Simulation summary

Calculations on gaseous As(OEt)2 (name: diethoxoarsenic) with binary-encounter-Bethe (BEB) theory on Hartree-Fock orbitals with an ωB97M-V threshold (remark: not checked against measurements) yield an electron-impact ionization rate coefficient (Maxwellian electrons, kT = 2 eV) of 4.8e-16 m³/s, an electron-impact ionization rate coefficient (Maxwellian electrons, kT = 3 eV) of 3.2e-15 m³/s, an electron-impact ionization rate coefficient (Maxwellian electrons, kT = 5 eV) of 2e-14 m³/s and an electron-impact ionization rate coefficient (Maxwellian electrons, kT = 10 eV) of 1.1e-13 m³/s.
With harmonic transition-state theory on optB88-vdW//rev-vdW-DF2, we obtain for the elementary step SiBr2N(CH3)2* + * → SiBrN(CH3)2* + Br* on NbSi2(10-12) with Si termination (remark: the same calculation in rev-vdW-DF2 missed its lab check on barriers) a log10 of the forward rate constant in s⁻¹ (200 °C) of 9.0, a log10 of the forward rate constant in s⁻¹ (300 °C) of 9.7, a log10 of the forward rate constant in s⁻¹ (400 °C) of 10.2 and a log10 of the backward rate constant in s⁻¹ (300 °C, per site at unit coverages) of 5.8.
With rev-vdW-DF2, we obtain for the elementary step Ir(CH2CHCH2)3* + O* → Ir(CH2CHCH2)2(CH2CCH2)* + OH* on Ir(211) (remark: a much lower path may exist) a C-H distance in the transition state (breaking bond) of 1.30 Å, a H-O distance in the transition state (forming bond) of 1.40 Å, a magnitude of the transition state's imaginary frequency (rigid slab) of 1136 cm-1, a net Bader charge on the adsorbate in the transition state of -0.72 e and a zero-point correction to the forward barrier of -0.12 eV.
Calculations on gas-phase TaF4(NH2) fragmenting into TaF3(NH2) and atomic fluorine with ωB97M-V//ωB97X-D3(BJ) (remark: not checked against measurements) yield a bond dissociation energy at 0 K of 6.22 eV.
With HSE06, we obtain for a carbon–vacancy defect pair (C_N–V_N) in w-AlN (charge -1, spin 1/2, about Cs symmetry, nucleus: N with 4 Al at 1.87 to 1.89 Å, 4.49 Å from the atom with the most spin) an isotropic ¹⁴N hyperfine coupling a of 25.0 MHz, an axial ¹⁴N hyperfine coupling b (A∥ = a + 2b) of 2.44 MHz, a quadrupole coupling eQVzz/h of ¹⁴N of -0.09 MHz, a net spin on the atom (in its Voronoi cell) of 0.056 electrons, a net s spin on the atom (in its PAW sphere) of 0.008 electrons and a net p spin on the atom (in its PAW sphere) of 0.030 electrons.
With r2SCAN, we obtain for a Zn atom (neighbours O at 1.91, 1.97, 2.00 and 2.31 Å; nearest metal Ga at 2.82 Å; 2.06 Å from the defect) at an O vacancy (charge +1; the missing O was bonded to 2 Ga and 1 Zn; nearest metals Ga at 1.8 Å, Ga at 1.8 Å, Zn at 2.1 Å, Ga at 2.9 Å and Zn at 3.5 Å) in amorphous InGaZnO_x (In/Ga/Zn molar ratio 1/3/2) (remark: not checked against measurements; a learned potential made the glass; the isotropic part lacks core polarization; this form is never the stable one in HSE06) an isotropic ⁶⁷Zn hyperfine coupling of -10.8 MHz, a principal ⁶⁷Zn hyperfine value (smallest in size) of -3.0 MHz, a principal ⁶⁷Zn hyperfine value (middle in size) of -14.3 MHz and a principal ⁶⁷Zn hyperfine value (largest in size) of -15.1 MHz.
Calculations on the first intermediate in the aqueous cleavage of the Hf-O bond of Hf(OH)3-OHf(OH)3 (a cluster model of HfO2) by HF2⁻ (2 further explicit waters, etchant at 1 mol/L, a path on which the metal first binds the new group; at this point: with the bond whole and a new group other than water on the metal) with B3LYP-D4/C-PCM yield a Hf-O distance (bond to the leaving group) of 2.028 Å, a Hf-F distance (new bond) of 2.039 Å and an angle between the new bond and the bond to the leaving group of 165 degrees.
With HSE06 on r2SCAN geometries, we obtain for a Zn atom (bonded to 5 O; 3.62 Å from the defect) at an O vacancy holding one H (charge +1; as H on metal; the missing O was bonded to 2 In and 1 Ga; nearest metals In at 2.0 Å, In at 2.1 Å, Ga at 3.0 Å, In at 3.3 Å and Zn at 3.3 Å) in amorphous InGaZnO_x (In/Ga/Zn molar ratio 1/2/1) (remark: such values missed their lab check; a learned potential made the glass) a quadrupole coupling C_Q of ⁶⁷Zn of -27.3 MHz.
Calculations on non-polar orthorhombic (Pbcn) HfO2 with Ce on 6.25% of the cation sites (clamped to the polar phase's (001) plane at -2% biaxial strain, in its own lowest orientation, one quasi-random Hf30Ce2O64 cell) with HSE06 on r2SCAN+rVV10 geometries (remark: not checked against measurements) yield a highest filled level relative to the polar Pca21 film's (aligned at the anions) of -0.34 eV and a lowest empty level relative to the polar Pca21 film's (aligned at the anions) of -0.24 eV.
Calculations on Mo-site Hf in free-standing 2H-MoS2 single layer with r2SCAN+rVV10 yield a most stable charge with Fermi level in mid gap of -1 e.
With LDA, we obtain for Gd-substituted anatase TiO2 with 2 Gd on the Ti sublattice and 1 vacancy on the O sublattice per 12 f.u. (energetically preferred among sampled configurations, mechanically free) (remark: the same calculation in r2SCAN+rVV10 missed its lab check; the rutile cell is partly reconstructed; the rutile cell can't hold a distortion that may lower it; the anatase cell is partly reconstructed; these methods wrongly put other TiO2 phases below rutile) an energy relative to the rutile phase of -81.4 meV per formula unit.
With HISS, we obtain for interstitial H near the interface of amorphous HfO2 on amorphous InGaZnO4 (1.0 Å into the amorphous InGaZnO4 from interface 1, bonded to 1 O at charge +1, bonded to 1 In + 1 Zn at charge -1) (remark: one site in one model; one charge is only metastable; the glass itself may hold the carrier; the same calculation in HSE06 missed its lab check) a transition level above valence band of amorphous InGaZnO4 (+1/-1) of 4.00 eV.
With r2SCAN, we obtain for a vanadium dopant on a titanium site in anatase TiO2 in I41/amd (most favourable atomic arrangement for each defect charge) (remark: not checked against measurements) a relaxation volume (charge 0) of -1.1 Å³.
Calculations on a boron dopant on a beryllium site in wurtzite BeO in P63mc (orientationally averaged, 1×10²⁰ cm⁻³ defects in the -1 charge state, B displaced from the lattice site on relaxation, without phonon–carrier scattering) with r2SCAN + T-matrix and Boltzmann transport (remark: this method missed its lab check on dopants that give free carriers; the defect's scattering is probably a little low) yield a lattice thermal conductivity at 300 K (with only the defect's force-constant change) of 134 W/(m K).
Calculations on a nitrogen interstitial in m-ZrO2 (charge +2, C1 symmetry, local vibrational mode: the 2nd highest of 2, an asymmetric O-N-O stretch) with r2SCAN yield a share of the mode's kinetic energy (on the defect's N) of 0.61, a share of the mode's kinetic energy (on an O 1.37 Å from the defect's N) of 0.19 and a share of the mode's kinetic energy (on an O 1.36 Å from the defect's N) of 0.14.
Calculations on the gas-phase dissociation InMe(NMe2)⁺ → InMe + NMe2⁺ with ωB97M-V//ωB97X-D3(BJ) (remark: not checked against measurements; a ground state's spin is unsure; the ion is taken intact, though it has a lower isomer) yield a dissociation energy at 0 K of 3.75 eV.